At the r2SCAN+rVV10 level, 1T-SnSe2 in P-3m1 (+1% biaxial strain in the (0001) plane) shows an energy relative to the unstrained cell of 1.986 meV/atom and a mean in-plane stress, positive in tension of 1.230 GPa.
At the GGA-PBE level, GaSc3N4 in Pm (in the In3GaN4 lattice) (remark: without LO-TO splitting) shows a highest zone-center phonon frequency of 584 cm-1.